Simulation summary

[MVS] LaO2 (C2/m), (010) surface, 6.1 Å film: E_vac − E_VBM = 3.50 eV
[HSE06] In1 Sc1 Se3 Zn1(010) surface (P2₁/m), 7.8 Å thick film: E_vac − E_VBM = 5.20 eV
[r2SCAN] Cs4 O4 Rh1(100) surface (I4/m), 8.6 Å thick film (remark: not the ground state): E_vac − E_VBM = 2.02 eV
[PBEsol] Ga1 In1 S2(010) surface (P2₁/m), 11.0 Å thick film: E_vac − E_VBM = 4.89 eV
[PBEsol] Cd1 In4 S1 Sb4(112̄0) surface (R3m), 6.8 Å thick film: E_vac − E_VBM = 4.77 eV
[HSE06] Ag3 P1 Te4(100) surface (Pmn2₁), 4.3 Å thick film: E_vac − E_VBM = 5.04 eV
[PBEsol] CaMoO4 (I41/amd), (110) surface, 10.4 Å film: E_vac − E_VBM = 7.68 eV
[PBEsol] Ba1 O6 Sr5(010) surface (C2/m), 5.5 Å thick film: E_vac − E_VBM = 2.82 eV
[PBEsol] BZrN2Cl (I-4m2), (100) surface, 5.9 Å film: E_vac − E_VBM = 6.03 eV
[vdW-DF2] In1 N3 Sc2(100) surface (P4/nmm), 9.6 Å thick film: E_vac − E_VBM = 3.69 eV
[rev-vdW-DF2] C1 F1 La1 N2(110) surface (P2₁/m), 12.6 Å thick film: E_vac − E_VBM = 5.50 eV
[MS-B86bl] Ba1 O3 Sn2(100) surface (Imma), 9.2 Å thick film: E_vac − E_VBM = 4.11 eV
[MS2] N3 Sc1 W1(001) surface (P2₁/m), 15.0 Å thick film: E_vac − E_VBM = 5.42 eV
[TM] Cd4 Na1 P3(112̄0) surface (R3̄m), 6.5 Å thick film: E_vac − E_VBM = 4.66 eV
[r2SCAN+D3(BJ)-ATM] N2 O1 Zr2(010) surface (C2/m), 4.3 Å thick film: E_vac − E_VBM = 4.88 eV
[r2SCAN] AgBS2 (C2/c), (001) surface, 4.6 Å film: E_vac − E_VBM = 6.34 eV
[PBEsol] CdAlAsSe (R3m), (11-20) surface, 8.2 Å film: E_vac − E_VBM = 5.63 eV
[vdW-DF-C09] YBiO4 (C2/c), (010) surface, 16.6 Å film: E_vac − E_VBM = 6.89 eV
[HSE06] SrO4Cl2, neutral O vacancy in a sheet, 28-atom cell (remark: doubtful): E_vac − E_VBM = 6.04 eV
[PBEsol] BaAl2Ti2O8 (P-3), (10-11) surface, 4.1 Å film: E_vac − E_VBM = 6.51 eV
[HISS] In4 S1 Se3, nanosheet (remark: doubtful): E_vac − E_VBM = 6.87 eV
[optB88-vdW] Cl1 Fe1 Mo1 O4 (P4/nmm), nanosheet, 2-layer stack (remark: not the ground state): E_vac − E_VBM = 7.70 eV
[r2SCAN] La1 O3 Y1(101̄1) surface (P6/mmm), 16.2 Å thick film: E_vac − E_VBM = 4.07 eV
[WC] InCdBr3 (Pnma), (010) surface, 8.1 Å film: E_vac − E_VBM = 6.05 eV
[r2SCAN] F3 In2(010) surface (C2/m), 8.6 Å thick film: E_vac − E_VBM = 5.18 eV
[HISS] As1 Cd1 Cs1(100) surface (P4/nmm), 11.5 Å thick film: E_vac − E_VBM = 3.33 eV
[HSE06] Ag1 S1 Tl1(010) surface (Pnma), 8.7 Å thick film: E_vac − E_VBM = 5.48 eV
[TM] Mg1 O1(112̄0) surface (P6₃mc), 8.1 Å thick film: E_vac − E_VBM = 5.52 eV; vs measured: Mg1 O1 (Fm-3m): ionisation energy 6.7 eV (MIES)
[LDA] wolframite-type NiMoO4 (P2/c), (001) surface, 9.7 Å film (remark: not the ground state): E_vac − E_VBM = 6.68 eV
[HSEsol] Cu1 F6 Ni1(112̄0) surface (R3̄), 4.9 Å thick film (remark: doubtful: this k-mesh is coarse for a metal): E_vac − E_VBM = 11.23 eV
[r2SCAN] Ca1 Cl3 Rb1(100) surface (P4/mbm), 7.4 Å thick film: E_vac − E_VBM = 7.30 eV
[vdW-DF] Cd5 S4 Se1(112̄0) surface (R3̄m), 3.8 Å thick film: E_vac − E_VBM = 5.35 eV